At the r2SCAN+rVV10 level, a surface Si atom (bonded to 2 Si and 4 Ti, and to Co of the adsorbate; level with the adsorbate-free surface's top heavy atom; one of 2 alike) beside intact adsorbed CoCp2 on bare C54-TiSi2(001) (coverage 0.64 per nm²) (remark: the thin slab distorts; the surface is metastable, as it has a lower form; partly dissociated, with a bond stretched by over 18%) shows a minimum Si–Si bond length of 2.50 Å, a d_max(Si–Si) of 2.52 Å, a Si-Ti bond length (min) of 2.59 Å, a longest Si–Ti bond length of 2.86 Å and a silicon–cobalt bond distance to the adsorbate of 2.18 Å. At the PBEsol ΔSCF on r2SCAN+rVV10 geometries level, a surface Ru atom (bonded to 9 Ru, and to I of the adsorbate; level with the adsorbate-free surface's top heavy atom; one of 5 alike) beside reacted SiH2I2 (split into Si (on Ru), 2 × H (on Ru) and 2 × I (on Ru)) on pristine Ru(0001) (coverage 0.99 per nm²) (remark: its lab check passed, but had no case like this; other products may be lower) shows a binding energy of the Ru 3d5/2 photoemission line (zero at the Fermi level, calibrated using one measured line) of 279.71 eV and a Ru 3d5/2 binding energy shift relative to the substrate peak of -0.28 eV. At the LC-ωPBE-D3(BJ)/SMD//B3LYP-D4 level, Si-H oxidation of SiH2F-H by HO2⁻(aq) (3 further explicit waters, etchant at 1 mol/L, multistep oxidation) (remark: this method missed its lab check; in ωB97M-V/SMD it lies below a neighboring minimum, so is no barrier from that side) shows an activation free energy from the separated reactants to the first transition state (Si–O bond formation) at 25 °C of 23.9 kJ/mol. According to r2SCAN+rVV10, Hf0.5Zr0.5O2 in the tetragonal P42/nmc phase with 12.5% scandium and 12.5% tantalum substitution on the cation sublattice (stress-free, one quasi-random Hf12Zr12Sc4Ta4O64 cell) (remark: not checked against measurements) has a shortest cell edge in the pseudocubic setting of 5.055 Å, a middle pseudocubic lattice parameter of 5.056 Å and a long-axis lattice parameter of the pseudocubic cell of 5.185 Å. According to DFT (r2SCAN), a free-standing (100) slab, 0.71 nm thick, of cubic CoSi2 in Fm-3m (5 atomic layers, both faces Si-terminated, with 7.1 H atoms/nm² adsorbed in an ordered layer on the top face) has a relaxed d_1,2 (top layer = 1) of 1.282 Å, a relaxed d_2,3 (top layer = 1) of 1.349 Å and a relaxed d_3,4 (top layer = 1) of 1.312 Å. At the a mean-field microkinetic model on rev-vdW-DF2 (worse than guessing on published processes) level, thermal ALD of NiAl on Al/Ni-terminated NiAl(110) from Ni(CH2CHCH2)Cp, then AlI3, then H2 (doses: 10 Pa for 2 s then 100 Pa for 10 s then 100 Pa for 10 s, with 5 s purges) (remark: this model missed its lab check; the model has no sink for the precursor's carbon, so any that stays limits growth; the precursor may go on decomposing, so the real window may end far lower; the film may be impure; by-products leave only because the model's crowding weakens their binding) shows a bottom of the ALD process temperature window, scan of 50–400 °C of 300 °C. At the ωB97X-D3(BJ) level, the reactant complex of the gas-phase abstraction Al(CH3)3 + H → Al(CH2)(CH3)2 + H2 (doublet) shows a S_rel (298 K, 1 bar, separated reactants as zero) of -77.3 J/(mol K), an Al–H bond length (additional bond between the reactants) of 1.60 Å, an Al–H Mayer BO (additional inter-reactant bond) of 0.94, a net charge of the first reactant fragment from Hirshfeld population analysis of 0.18 e and an excess of spin-up over spin-down electrons on the first reactant's atoms of 0.98. According to hybrid DFT (HSE06), Y substituting for Ge (Y_Ge) in hexagonal GeO2 (in its lowest form at each charge) (remark: not checked against measurements) has a lowest of the three principal elastic dipole components, charge -1, Fermi level pinned to the VBM (positive = lattice dilation) of 2.5 eV, an elastic dipole P_mid (intermediate eigenvalue, positive for outward expansion of the crystal), charge -1, EF = VBM of 5.7 eV and a P1 in the -1 charge state for EF = Ev (elastic dipole principal values ordered P1 ≥ P2 ≥ P3, positive for dilatation of the crystal) of 10.3 eV. According to ωB97M-V/SMD//B3LYP-D4 with 12 explicit outer waters plus a DLPNO-CCSD(T) correction found without them, the exchange reaction C3H6O3 + [SiO(OH)3]⁻ ⇌ H2O + [Si(C3H4O3)(OH)3]⁻ in aq. solution (ligand, in any protonation state: L-lactate) (remark: not checked against measurements, and ωB97M-V/SMD's mean absolute error on binding constants is 1.8 log units) has a log Keq at 25 °C of 6.2. At the r2SCAN + T-matrix and Boltzmann transport level, Ni on C's site in 3C-SiC in F-43m (charge +2, Ni relaxed off the site, like an interstitial beside a vacancy, no free-carrier scattering) (remark: this method missed its lab check on dopants that give free carriers; the defect's scattering is probably a little low; may not be converged in the phonon mesh; rough, as it's largely extrapolated to long waves) shows a lattice thermal conductivity at 300 K for a defect concentration of 1 × 10²¹ cm⁻³ of 64.8 W/mK. At the B3LYP-D4/C-PCM level, the third intermediate in the aqueous cleavage of the Si-N bond of Si(NH2)3-NH2 (a cluster model of silicon nitride) by H3PO4 (3 further explicit waters, etchant at 1 mol/L, associative path; at this point: adduct) shows a Si–N(leaving group) distance of 1.926 Å, a new-bond length d(Si–O) of 1.641 Å and an angle between the newly formed bond and the leaving-group bond of 91 °. At the rev-vdW-DF2 level, the Mo_W defect 2.2 Å below the W(110) surface (remark: this method missed its lab check on pure metals) shows an E_sub (Mo replacing W, solid Mo and W as references) of -0.04 eV and a segregation energy ΔE_seg referenced to a like site 4.4 Å beneath the surface (negative values favour this site) of -0.01 eV. According to ωB97M-V//ωB97X-D3(BJ), the gas-phase dissociative ionization e⁻ + SnCl2(NHMe2) → SnCl2 + HNMe2⁺ + 2 e⁻ (remark: not checked against measurements) has an Eth (thermochemical, 0 K) of 9.35 eV. According to HSE06 on r2SCAN geometries, an O atom (bonded to 3 Zn; to 1 Ga and 3 Zn without the defect; 2.87 Å from the defect) at an O vacancy holding one H (charge -1; as H on metal; the missing O was bonded to 2 Ga and 2 Zn; nearest metals Ga at 1.1 Å, Ga at 1.7 Å, Zn at 2.5 Å, Ga at 3.2 Å and Zn at 3.4 Å) in amorphous Ga-Zn oxide (Ga:Zn = 2:1) (remark: such values missed their lab check; a learned potential made the glass; metals trap two of the electrons, and in HSE06 such forms are almost never as stable as charge +1; includes a lasting rearrangement of the glass) has a C_Q(¹⁷O) of 4.12 MHz. At the DFT (r2SCAN) level, wurtzite AlN with Ca on 16.7% of the cation sites and Zr on 16.7% of the cation sites ((0001) film at +2% biaxial strain, one quasi-random Al32Ca8Zr8N48 cell, single domain) (remark: the same calculation in r2SCAN+rVV10 missed its lab check) shows a d33,eff of a clamped film along the film normal of 11.38 pm/V. At the ωB97M-V//r2SCAN+rVV10 level, the etch step *Ga + *OH + HF(g) → *Ga-F + H2O(g) (HF turning OH into H2O, with its F going to Ga) on amorphous InGaZnO4 with 6.9 OH per nm² (1.16 nm² cell) (remark: not checked against measurements; one patch of a glass that a learned potential made; the barrier may be largely the molecule's release from another site; the surface is metastable, as it has a lower form) shows an activation barrier relative to the adsorbed state of 0.15 eV, a TS energy relative to separated reactants of -0.64 eV, an energy barrier of the back reaction from the adsorbed products of 0.41 eV and an overall activation energy with desorption included, taken as the largest climb from any state to a later one of 0.71 eV. According to transition-state theory on HSE06-D3(BJ)//r2SCAN+rVV10, the reaction [C2H3O2]* + RuCpEt(CO)2 → [C2H3O2]Ru(C5H5)Et(CO)* + CO (RuCpEt(CO)2 = dicarbonyl(cyclopentadienyl)(ethyl)ruthenium) at a full inhibitor layer of acetic acid (bound by AcOH + NH2* → C2H3O2* + NH3; 4.3 per nm²) on amorphous Si3N4 with 4.3×10¹⁴ cm⁻² NH2 and 4.3×10¹⁴ cm⁻² NH (1.16 nm² cell, gas at 10 Pa) (remark: not checked against measurements; from a constrained structure, not a true saddle; its edge-sharing tetrahedra may be unusually reactive; one patch of a glass that a learned potential made; the separated products may be too high; the slab has a lower form; with estimated vibrations) has a log10(r_net / s⁻¹) per site at 150 °C, competing reactions neglected of -22.5, a log10(r_net / s⁻¹) per site at 250 °C, competing reactions neglected of -18.9 and a log10(r_net / s⁻¹) per site at 350 °C, competing reactions neglected of -16.5. At the rev-vdW-DF2 level, the reaction Rh(CH2CHCHCH2)(Cp)* + O* → Rh(CH2CHCCH2)(Cp)* + OH* on Rh(211) shows a breaking C-H bond distance at the TS of 1.51 Å, a length of the forming H-O bond in the transition state of 1.13 Å, a magnitude of the TS imaginary frequency with the slab atoms held fixed of 1028 cm^-1, a net charge on the adsorbate at the saddle point (Bader partitioning) of -0.74 e and a zero-point energy correction to the forward activation energy of -0.15 eV. According to ωB97X-D3(BJ), gaseous SnCl4(OMe2)⁺ (doublet, in loosely held pieces, cation of: tetrachloro(dimethyl ether)tin) has a smallest Sn–Cl separation of 2.245 Å and a distance between the tin and oxygen atoms of 4.145 Å. According to r2SCAN+rVV10, the etch step (*Ge)GeF3 + HF(g) + HF(g) → *GeH + GeF4(g) + HF(g) (HF breaking the last Ge-Ge back bond, with a second HF as the proton's relay; once the site has reacted with 2 HF) on Ge(100)(2×1) with two H atoms per dimer (one on each Ge) (1.28 nm² cell) has a ΔZPE for co-adsorption of both molecules prior to reaction of 0.17 eV. At the DFT (r2SCAN) level, an In atom (bonded to 6 O at 2.11 to 2.41 Å) in amorphous In-Ga-Zn oxide (In:Ga:Zn = 1:3:2) (defect-free, quenched sample 5) (remark: such values missed their lab check, which had only other elements; a learned potential made the glass) shows a ¹¹⁵In quadrupolar coupling constant C_Q of 214 MHz and an EFG asymmetry parameter η of 0.67. At the transition-state theory on PBE0-D3(BJ) level, the gas-phase reaction PH2(NEt2) → PH + HNEt2 (remark: not checked against measurements; the products need a change of spin) shows a common logarithm of the unimolecular rate coefficient in the high-pressure limit (s⁻¹), 200 °C of -9.6, a common logarithm of the unimolecular rate coefficient in the high-pressure limit (s⁻¹), 300 °C of -5.6 and a common logarithm of the unimolecular rate coefficient in the high-pressure limit (s⁻¹), 400 °C of -2.7. At the DFT (r2SCAN) level, polar orthorhombic (Pca21) HfO2 with In on 18.8% of the cation sites and compensating vacancies on 4.69% of the O sites (stress-free, one quasi-random Hf26In6O61 cell) (remark: not checked against measurements) shows an a lattice parameter of 5.217 Å, a unit-cell dimension along the b axis of 5.071 Å and a lattice constant c of 5.104 Å. At the DFT (r2SCAN) level, a vacancy of Si in Si2N2O in Cmc21 (net spin 0 μB at charge -2 and 1 μB at charge -3, in a metastable form at charge -2) (remark: this method missed its lab check) shows an E(2−/3−) - E_VBM of 2.67 eV and an E_CBM - E(2−/3−) of 2.96 eV. At the r2SCAN on HSE06 geometries level, a pair made of Li substituting for Zn and a vacant Zn site (Li_Zn–Va_Zn) in B4 ZnO (charge -2, spin 1/2, about C1 symmetry, nucleus: Zn with 4 O at 1.93 to 1.99 Å, 3.48 Å from the atom with the most spin) shows a zinc-67 nuclear quadrupole coupling constant (NQCC) of -8.99 MHz and a spin-up minus spin-down electron count in the atom's Voronoi cell of -0.001 electrons. At the DFT (r2SCAN) level, layered hexagonal (held flat) GaN with Zn on 16.7% of the cation sites and Zr on 16.7% of the cation sites (stress-free, one quasi-random Ga32Zn8Zr8N48 cell) (remark: not checked against measurements) shows an energy difference from the wurtzite phase, E − E_wurtzite of 286.1 meV per formula unit. According to scalar-relativistic PBE0, a homonuclear pair of neutral nickel atoms in isolation (lowest electronic state found, head-on collision, by centre-of-mass energy) (remark: not checked against measurements) has a minimum internuclear distance at a collision energy of 1 eV of 1.650 Å, a minimum internuclear distance at a collision energy of 3 eV of 1.549 Å, a minimum internuclear distance at a collision energy of 10 eV of 1.376 Å, a minimum internuclear distance at a collision energy of 30 eV of 1.177 Å, a minimum internuclear distance at a collision energy of 100 eV of 0.946 Å and a minimum internuclear distance at a collision energy of 300 eV of 0.732 Å. At the ωB97M-V//ωB97X-D3(BJ) level, the gas-phase bond fission of SiHBr2 yielding SiBr2 + H (remark: not checked against measurements) shows a ΔE_diss(0 K) of 1.89 eV. At the r2SCAN+rVV10 level, a vacuum-separated HfO2 (-111) slab containing 6 cation layers and constructed from the monoclinic structure (space group P21/c) (bare, doped with 1 Al for Hf and 1 F for O per 44 Å² cell, dopants in the second cation layer) (remark: not checked against measurements; the k-mesh can miss a band edge) shows a depth of the valence band maximum below the vacuum level of the face near the dopants of 6.89 eV, an IP (far surface) of 6.84 eV, a surface electron affinity on the side of the slab closer to the dopants of 2.69 eV, an EEA at the face opposite the dopant side of 2.65 eV and a calculated band gap (counting any surface states) of 4.19 eV. According to rev-vdW-DF2, conversion of the ring species cyclo[CH(CH2CH3)CH2CH2CH2CH2CH2]* to cyclo[C(CH2CH3)CH2CH2CH2CH2CH2]* with release of H* onto Mo(321) has a breaking C-H bond distance at the TS of 1.48 Å, a magnitude of the TS imaginary frequency with the slab atoms held fixed of 866 cm^-1, a net charge on the adsorbate at the saddle point (Bader partitioning) of -0.34 e and a zero-point energy correction to the forward activation energy of -0.18 eV. At the B2GP-PLYP-D3(BJ)//ωB97X-D3(BJ) level, the gas-phase dissociative ionization e⁻ + AsH2(vinyl) → AsH2⁺ + C2H3 + 2 e⁻ (remark: not checked against measurements) shows an Eth (thermochemical, 0 K) of 12.37 eV. At the DFT (PBEsol) level, Cl on O's site next to a vacancy of O in ZrSiO4 in I41/amd (in the lowest form on its migration path) (remark: not checked against measurements) shows a lowest of the three principal elastic dipole components, charge +3, Fermi level pinned to the VBM (positive = lattice dilation) of 4.2 eV, an elastic dipole P_mid (intermediate eigenvalue, positive for outward expansion of the crystal), charge +3, EF = VBM of 14.3 eV and a P1 in the +3 charge state for EF = Ev (elastic dipole principal values ordered P1 ≥ P2 ≥ P3, positive for dilatation of the crystal) of 20.2 eV.